monoclinic Ag<sub>2</sub>AsPO<sub>6</sub> (C2/m, #12) / MS0 (remark: doubtful: it includes the strain energy of another functional's geometry) / ΔH<sub>f</sub>: -1.26 eV per atom
MoZrSeTe3 (P3m1) / optB86b-vdW (remark: doubtful: it includes the strain energy of another functional's geometry) / ΔH<sub>f</sub>: -0.60 eV per atom
rhombohedral Co<sub>2</sub>Pt<sub>3</sub>Cu<sub>2</sub> (R3m, #160) / PET-OMat-S (machine-learned potential) / ΔH<sub>f</sub>: -0.01 eV per atom
monoclinic Hf<sub>2</sub>Ti<sub>4</sub>PdSb (Pm, #6) / PET-OMat-S (machine-learned potential) / ΔH<sub>f</sub>: -0.32 eV per atom